Calculated properties

| formula | space group | system | theory | remark | result |
|---|---|---|---|---|---|
| transition state of the gas-phase ligand exchange PtH2(MeCp)(CH3) + BH3 → PtH3(MeCp) + BH2CH3 | - | singlet pathway | ωB97X-D3(BJ) | - | imaginary frequency ν‡ (absolute value) 283 cm^-1; d(Pt–B) of the additional bond between the reactants 2.38 angstrom; Mayer bond order (MBO) of the additional Pt–B bond linking the reactants 0.30; sum of Hirshfeld charges on the atoms of the first reactant 0.22 e |
| Si2N2O | - | primary Si recoil, sinoite-type, c < b < a setting, N_3O_1 site, 200-atom supercell, 0 K, PKA direction ~3° from [100], 59° from a nearest-neighbour bond direction, impact parameter 1.5 Å to the N atom 0.9 Å ahead, one run with a 51.4 eV PKA | r2SCAN | not checked against measurements | max. PE over trajectory frames (perfect lattice taken as zero) 39.05 eV |
| otherwise clean Ge(001)-2×1 | - | reaction Br* + H* → HBr(g) (recombinative desorption) at facing atoms of two dimer rows (Ge-Br and Ge-H), 2.56 nm² cell | rev-vdW-DF2//r2SCAN+rVV10 | not checked against measurements | reaction energy including product desorption 1.51 eV |
| α-quartz SiO2 | P3_221 | As–Hf complex (As_Si–Hf_Si), charge 0, spin 1/2, about C1 symmetry, nucleus: Si with 4 O at 1.61 to 1.62 Å, 3.11 Å from the atom with the most spin | PBEsol on HSE06 geometries | this charge is never the stable one; the isotropic part lacks core polarization | isotropic hyperfine constant a(²⁹Si) -18.8 MHz; ²⁹Si dipolar hyperfine coupling T (A∥ = a_iso + 2T) -2.72 MHz |
| polar orthorhombic (Pca21) HfO2 with Al on 6.25% of the cation sites and W on 3.12% of the cation sites | - | stress-free, one quasi-random Hf29Al2WO64 cell | PBEsol | not checked against measurements | mean electronic dielectric constant 5.15 |
| rutile GeO2 | P42/mnm | interstitial H, charge +1 | HSE06 | - | d_NN(H–O) 0.99 angstrom; radial force constant of the shortest H–O pair 39.1 eV/Å²; separation of hydrogen from its 2nd nearest neighbouring oxygen atom 1.94 angstrom; k_stretch(H–O) for the 2nd closest O atom to H -2.0 eV/Å²; hydrogen–oxygen separation for the 3rd to 4th closest neighbouring oxygen atoms 2.13 angstrom; k_stretch(H–O) for the 3rd–4th nearest O -0.5 eV/Å² |
| a-In-Ga-O (cation ratio In:Ga = 1:2) | - | O atom (bonded to 1 In and 2 Ga at 1.83 to 2.20 Å), quenched structure 7, no defects | r2SCAN | such values missed their lab check; a learned potential made the glass | C_Q(¹⁷O) 5.40 MHz; asymmetry parameter η of the electric field gradient tensor 0.42 |
| perovskite PbTiO3 with 6 Zr for Ti in 8 formula units | - | one quasi-random cell, stress-free, space group Cc, pseudocubic axes a ≤ b ≤ c | PBEsol | the same calculation in PBEsol on the r2SCAN+rVV10 structure missed its lab check | ε_∞ along a 6.55; ε_∞ along b 6.55; cc component of the high-frequency dielectric tensor ε_∞ 6.43 |
| ferroelectric orthorhombic HfO2 | - | W atom occupying a Hf lattice site (W_Hf), spin-polarized, total moment 1 μB at charge state -3 and 0 μB at charge state -4 | HSE06 | - | E(3-/4-) - E_VBM 5.44 eV; E_CBM - E(3-/4-) 0.65 eV |
| amorphous In-Ga-Zn-O (In:Ga:Zn = 2:3:1) | - | O atom (bonded to 1 In and 2 Ga; 3.36 Å from the defect) at an O vacancy (charge +2; the missing O was bonded to 2 In and 2 Ga; nearest metals Ga at 2.2 Å, In at 2.4 Å, In at 2.5 Å, Ga at 3.0 Å and Ga at 3.3 Å) | HSE06 on r2SCAN geometries | such values missed their lab check; a learned potential made the glass | C_Q(¹⁷O) 5.71 MHz |
| amorphous In-Ga-Zn oxide (In:Ga:Zn = 1:3:6) | - | Zn atom (bonded to 5 O; 2.70 Å from the defect) at an O vacancy with one H 2.9 Å away (charge -1; as H on metal; the missing O was bonded to 1 Ga and 2 Zn; the metals nearest to the vacant site are Ga at 1.5 Å, Zn at 1.7 Å, Zn at 1.8 Å, Zn at 2.7 Å and Ga at 3.3 Å) | LAK on r2SCAN geometries | such values missed their lab check; a learned potential made the glass; metals trap two of the electrons, and in HSE06 such forms are almost never as stable as charge +1 | ⁶⁷Zn NQCC (C_Q) 19.9 MHz |
| the aqueous cleavage of the Sn-O bond of Sn(OH)2F-OSn(OH)3 (a cluster model of SnO2) by HCl | - | 3 further explicit waters, etchant at 1 mol/L, its parts already together, a path on which the metal first binds the new group | LC-ωPBE-D3(BJ)/SMD//B3LYP-D4 | this method missed its lab check; includes the metal's uptake of water; the metal may hold too few waters; forms with a further bridge, which can be much lower, were left out | Gibbs free energy of the reactant complex relative to the separated reactants at 25 °C -98.2 kJ mol⁻¹; Gibbs energy of activation Δ‡G for TS1 measured from the isolated reactants (formation of the Sn-Cl bond, 25 °C) -79.8 kJ mol⁻¹; relative Gibbs energy ΔG of the intermediate (bond uncleaved, incoming non-water group bound to the metal, 25 °C, separated reactants as zero) -146.0 kJ mol⁻¹; free energy of the second transition state (Sn–O bond breaking) relative to the isolated reactants at 25 °C -95.7 kJ mol⁻¹; G_rel of the product complex (25 °C, reference: infinitely separated reactants) -116.8 kJ mol⁻¹ |